First-principles data

1. Sb16Te3(10-119) (R-3m), outermost layer Sb16Te3, subsurface Sb16Te3: r2SCAN+rVV10 surface relaxation Δz of the outer Te atoms (relative to the slab center, outward positive) -0.14 Å